Al4 As1 Sb3 in Amm2, 3 GPa | PET-OMat-S (machine-learned potential) | volume per atom 27.1 A^3/atom
Mo1 Ni2 Si3 in R3m | PBEsol (remark: doubtful: it relaxed to a cell whose proportions differ from the given one's by over 8%) | volume per atom 13.5 A^3/atom
Au1 In2 Sn1 in Pm | WC | density of states N(E) averaged over approximately EF ± 0.2 eV 0.392 states/eV per atom | mean Fermi speed 8.753 10⁵ m/s
CdHgC4N4Se2S2 in C2 | r2SCAN | static k value 6.3
As2 Ba1 Be1 Sr1 in Cmc21 | PBEsol | bulk modulus B 41 GPa
In2Al2P3Sb in Cm | B1WC | calculated band gap 1.44 eV
Al2 Zn1 Zr1 in P4/mmm | r2SCAN | density of states N(E) averaged over approximately EF ± 0.2 eV 0.235 states/eV per atom
C2 Ge1 Si7 in R3m, 6 GPa | HSE12s | volume per atom 15.5 A^3/atom
LaScGa2 in P4/mmm | HSE06 | enthalpy of formation -0.64 eV/atom
Cd1 Cu2 S3 Si1 Te1 in Cm | r2SCAN | average electron effective mass 0.20 m₀
CuO in P42/mmc | PBEsol | density of states N(E) averaged over approximately EF ± 0.2 eV 0.545 states/eV per atom | mean Fermi speed 3.060 10⁵ m/s
Hf1 N1 Zr1 in P3m1 | TM | volume per atom 15.8 A^3/atom